DFT results

## K2BiSbF12 (Cmmm)
DFT (PBEsol) results
enthalpy of mixing ΔH_mix from the P42/mcm end members KBiF6 and KSbF6: 0.064 meV/atom